According to PBEsol, hexagonal InGeP in P63mc, #186 (-3% biaxial strain in the (11-20) plane) has a unit-cell edge length a of 3.610 Å, a cell parameter along the c axis of 10.59 Å, a mass per unit volume of 5.881 g/cm3, a mean nearest-neighbour distance of 2.565 Å, a shortest center-to-vertex distance in the In coordination polyhedron of 2.827 Å and a longest center-to-vertex distance in the In coordination polyhedron of 3.120 Å.
At the PBEsol level, monoclinic Ba3SrCu4O8 in Cm, #8 (+3% biaxial strain in the (010) plane, other dimensions held) shows a mean in-plane stress σ∥ (positive = tensile) of 5.578 GPa.
According to rev-vdW-DF2, MgC2 in P42/mnm has a volume of 13 Å³/atom.
According to LDA, orthorhombic Pd6CoAl2 in Fmmm, #69 has an electronic DOS in a window of about ±0.2 eV centered on the Fermi energy of 0.989 states/eV per atom, an electron spin polarization in an energy window around EF of -65.73 % and a maximum site-projected spin moment of 1.707 μ_B.